Computed values

[HISS] Co4ZnIn3 (#123): density of states within about 0.2 eV of the Fermi energy = 0.173 states/eV per atom, polycrystalline shear modulus in the Voigt-Reuss-Hill approximation = 98.94 GPa, modulus of elasticity (Hill average) = 248.1 GPa, elastic modulus C11 = 272.1 GPa, elastic modulus C12 = 115.2 GPa, elastic modulus C13 = 113.9 GPa
[TM] Ti6Si2BC (#12), +2% biaxial strain in the (001) plane: density of states within about 0.2 eV of the Fermi energy = 0.677 states/eV per atom